Computed values

At the r2SCAN+rVV10 level, one triplet O2 molecule in densified glassy SiO2 (at one cell's bottleneck, in a ring of 10 Si and 10 O atoms, centred 1.96 Å from the nearest atom of the undisturbed glass, closest contact O to O 2.38 Å) (remark: not checked against measurements; the glass is a bond-switching model; the search can miss sites where the gas takes an electron or reacts) shows an activation energy of permeability (peak of the lowest-barrier path across the glass, gas-phase reference) of 0.94 eV, a percolation barrier for diffusion through the glass, measured from the deepest site of 1.26 eV and a zero-point vibrational energy correction to the permeation barrier height of 0.05 eV.